Simulation summary

Formula; Space group; System; Method; Mean atomic volume [Å³/atom]
Pt7Pd; Fm-3m; at 3 GPa; EAM (force field); 15
O8 P1 Sc2 V1; Amm2; -; SevenNet-0 (machine-learned potential); 13